Simulation summary

Compound & Case & Theory & Remark & E$_{removal}$ (easiest site found, any ligands from the surface) [eV] \\
\hline
initially bare m-WO$_{3}$(001) at an oxygen replacement density of 2.8 nm⁻², with 2 F taking the place of each O & removal of one surface atom as WO2F2(g), in-plane supercell area: 1.08 nm2 & rev-vdW-DF2//r2SCAN+rVV10 & not checked against measurements; an upper bound & 3.22 \\
restructured fluorinated hexagonal La$_{2}$O$_{3}$(0001) bearing F, with 5.0 HF nm⁻² adsorbed & removal of one surface atom as H2O(g), in-plane supercell area: 1.20 nm2 & RPBE//r2SCAN+rVV10 & not checked against measurements; a rebuilt layer, which a real surface needn't reach; an upper bound & 0.85 \\
H-capped 4H-SiC(0001) with 3.1 H per nm² swapped for I (one H on every top Si before exchange) & removal of one surface atom as SiI(g), in-plane supercell area: 0.98 nm2 & rev-vdW-DF2//r2SCAN+rVV10 & not checked against measurements; an upper bound; on the hexagonally stacked one of this polytype's two terraces & 9.11 \\
initially bare α-quartz SiO2(0001), closed by siloxane bridges, after adsorbing 2.8 HBr per nm² & removal of one surface atom as H2O(g), 1.44 nm² cell & rev-vdW-DF2//r2SCAN+rVV10 & not checked against measurements; a rebuilt layer, which a real surface needn't reach; an upper bound & 1.41 \\
NiSi(010) (Pnma, b < a and b < c) with 14.2 S atoms per nm² adsorbed on the clean surface & removal of one surface atom as SiS(g), in-plane supercell area: 1.13 nm2 & r2SCAN+rVV10 & not checked against measurements; a rebuilt layer, which a real surface needn't reach; an upper bound; the starting surface has a lower form & 3.82 \\
silicon (110), monolayer hydrogen-terminated (one H per top Si atom), after 9.6 H per nm² are replaced by iodine & removal of one surface atom as SiI2(g), in-plane supercell area: 1.25 nm2 & rev-vdW-DF2//r2SCAN+rVV10 & not checked against measurements; a rebuilt layer, which a real surface needn't reach; an upper bound & 2.57 \\
I adsorbed on clean Ru(0001), coverage 5.3 nm⁻² & removal of one surface atom as RuI3(g), in-plane supercell area: 0.76 nm2 & RPBE//r2SCAN+rVV10 & not checked against measurements; an upper bound & 7.96 \\
H-adsorbed wurtzite ZnO(10$\bar{1}$0) (4.5 atoms/nm², initially bare) & removal of one surface atom as H2O(g), in-plane supercell area: 1.34 nm2 & r2SCAN+rVV10 & not checked against measurements; an upper bound & 1.28 \\
diamond(111), with one H on each top C atom, after adsorbing 18.3 O per nm² & removal of one surface atom as CO2(g), in-plane supercell area: 0.88 nm2 & rev-vdW-DF2//r2SCAN+rVV10 & not checked against measurements; an upper bound & 2.19 \\
Cl/In$_{0.5}$Ga$_{0.5}$As(110) with 5.5 Cl atoms nm⁻² adsorbed on the originally clean surface & removal of one surface atom as InCl3(g), in-plane supercell area: 1.46 nm2 & HSE06//r2SCAN+rVV10 & not checked against measurements; a rebuilt layer, which a real surface needn't reach; an upper bound; the alloy is an ordered stand-in & 2.63 \\
F/GaAs(110) with 3.0 F atoms nm⁻² adsorbed on the originally clean surface & removal of one surface atom as GaF(g), in-plane supercell area: 1.35 nm2 & rev-vdW-DF2//r2SCAN+rVV10 & not checked against measurements; a rebuilt layer, which a real surface needn't reach; an upper bound & 1.92 \\
OH-terminated a-Ta$_{2}$O$_{5}$ with 3.1 HCl/nm² adsorbed (rearranged structure) & removal of one surface atom as H2O(g), in-plane supercell area: 1.27 nm2 & rev-vdW-DF2//r2SCAN+rVV10 & not checked against measurements; an upper bound; one patch of a glass that a learned potential made; the starting surface has a lower form & 0.76 \\
initially bare cubic TaN(100), after replacing 2.6 N per nm² by 3 Cl each & removal of one surface atom as TaCl(g), in-plane supercell area: 0.77 nm2 & r2SCAN+rVV10 & not checked against measurements; an upper bound; r2SCAN+rVV10's magnetism here may be an artefact; the starting surface has a lower form & 8.22 \\
hydroxylated MgO(111) surface (13.1 bridging OH per nm²) after substitution of 9.8 OH per nm² with Br & removal of one surface atom as MgBr2(g), in-plane supercell area: 0.92 nm2 & RPBE//r2SCAN+rVV10 & not checked against measurements; a rebuilt layer, which a real surface needn't reach; an upper bound & 1.01 \\
Ge(111), with one H on each top Ge atom, after adsorbing 2.4 HCl per nm² & removal of one surface atom as GeH3(g), 1.25 nm² cell & r2SCAN+rVV10 & not checked against measurements; a rebuilt layer, which a real surface needn't reach; an upper bound & 3.10 \\
C54-type TiSi$_{2}$(001), clean and reconstructed, after I adsorption at 7.7 nm⁻² & removal of one surface atom as TiI4(g), in-plane supercell area: 1.57 nm2 & rev-vdW-DF2//r2SCAN+rVV10 & not checked against measurements; a rebuilt layer, which a real surface needn't reach; an upper bound & 1.48 \\
bare TiO$_{2}$-terminated tetragonal SrTiO$_{3}$(001) after adsorption of 5.0 HCl per nm² & removal of one surface atom as H2O(g), in-plane supercell area: 1.21 nm2 & r2SCAN+rVV10 & not checked against measurements; a rebuilt layer, which a real surface needn't reach; an upper bound & 1.40 \\
initially bare β-Si3N4(10-10), after adsorbing 3.0 H per nm² & removal of one surface atom as NH3(g), 1.32 nm² cell & HSE06//r2SCAN+rVV10 & not checked against measurements; a rebuilt layer, which a real surface needn't reach; an upper bound & 5.49 \\
Br adsorbed on clean Mo(211), coverage 8.3 nm⁻² & removal of one surface atom as Mo(g), in-plane supercell area: 0.97 nm2 & rev-vdW-DF2//r2SCAN+rVV10 & not checked against measurements; an upper bound & 7.62 \\
Br/InP(110) with 5.4 Br atoms nm⁻² adsorbed on the originally clean surface & removal of one surface atom as PBr3(g), in-plane supercell area: 1.47 nm2 & rev-vdW-DF2//r2SCAN+rVV10 & not checked against measurements; a rebuilt layer, which a real surface needn't reach; an upper bound & 3.67 \\
F/O/W(110) (10.6 F nm⁻² adsorbed after ½ ML O in threefold hollows with 2×1 order) & removal of one surface atom as WO2F2(g), in-plane supercell area: 1.13 nm2 & r2SCAN+rVV10 & not checked against measurements; a rebuilt layer, which a real surface needn't reach; an upper bound & 3.41 \\
initially bare GaN(10-10), after replacing 6.1 N per nm² by 3 F each & removal of one surface atom as GaF3(g), 0.99 nm² cell & r2SCAN+rVV10 & not checked against measurements; a rebuilt layer, which a real surface needn't reach; an upper bound & 2.49 \\
F/HfN(100) with 7.4 F atoms nm⁻² adsorbed on the originally clean surface & removal of one surface atom as HfF4(g), in-plane supercell area: 0.81 nm2 & RPBE//r2SCAN+rVV10 & not checked against measurements; an upper bound; r2SCAN+rVV10's magnetism here may be an artefact & 2.81 \\
pristine CoSi$_{2}$(111) slab with Si-Co-Si trilayer termination after I adsorption at 8.2 per nm² & removal of one surface atom as Co(g), in-plane supercell area: 1.10 nm2 & RPBE//r2SCAN+rVV10 & not checked against measurements; an upper bound & 5.81 \\
monolayer MoS2, after adsorbing 5.7 H per nm² & removal of one surface atom as H2S(g), 1.40 nm² cell & HSE06//r2SCAN+rVV10 & not checked against measurements; a rebuilt layer, which a real surface needn't reach; an upper bound & 0.00 \\
amorphous Si$_{2}$N$_{2}$O with NH$_{2}$ (1.7 nm⁻²), OH (3.4 nm⁻²) and NH (3.4 nm⁻²), after adsorption of HF at 5.1 nm⁻² & removal of one surface atom as SiF4(g), in-plane supercell area: 1.18 nm2 & r2SCAN+rVV10 & not checked against measurements; a rebuilt layer, which a real surface needn't reach; an upper bound; one patch of a glass that a learned potential made; the starting surface has a lower form & 5.16 \\
HF/SnO$_{2}$(110) (rutile, 3.1 molecules nm⁻² adsorbed on the clean surface) & removal of one surface atom as H2O(g), in-plane supercell area: 1.29 nm2 & r2SCAN+rVV10 & not checked against measurements; an upper bound; sensitive to the slab's thickness & 3.74 \\
N adsorbed on clean Al(100), coverage 6.3 nm⁻² & removal of one surface atom as Al(g), in-plane supercell area: 1.27 nm2 & r2SCAN+rVV10 & not checked against measurements; a rebuilt layer, which a real surface needn't reach; an upper bound & 3.97 \\
hydroxylated α-Al2O3(1-102), with 4.1 terminal OH and 4.1 bridging OH per nm², after replacing 5.8 OH per nm² by Br & removal of one surface atom as AlBr3(g), 1.22 nm² cell & rev-vdW-DF2//r2SCAN+rVV10 & not checked against measurements; a rebuilt layer, which a real surface needn't reach; an upper bound; the starting surface has a lower form & 4.00 \\
initially bare Au(111), after adsorbing 13.7 O per nm² & removal of one surface atom as AuO(g), 0.87 nm² cell & rev-vdW-DF2//r2SCAN+rVV10 & not checked against measurements; a rebuilt layer, which a real surface needn't reach; an upper bound & 4.60 \\
O adsorbed on clean Pd(111), coverage 11.4 nm⁻² & removal of one surface atom as Pd(g), in-plane supercell area: 0.79 nm2 & r2SCAN+rVV10 & not checked against measurements; a rebuilt layer, which a real surface needn't reach; an upper bound; its electronic state is in doubt; r2SCAN+rVV10's magnetism here may be an artefact & 4.95 \\
rearranged form of bare monoclinic ZrO2(001), after adsorbing 8.4 HBr per nm² & removal of one surface atom as H2O(g), 1.07 nm² cell & r2SCAN+rVV10 & not checked against measurements; a rebuilt layer, which a real surface needn't reach; an upper bound & 1.07 \\